First-principles data

HSE06-D3(BJ)//r2SCAN+rVV10 run on amorphous HfO₂ with 6.7 F/nm², reaction HfI2* + 2 F* → Hf vacancy + HfF2I2(g) at a top Hf atom (originally bonded to 5 F and 1 O), surface unit cell of 1.19 nm² (remark: not checked against measurements; a state may be metastable; one patch of a glass that a learned potential made; the surface is metastable, as it has a lower form) finished: desorption energy of the etch product = 4.22 eV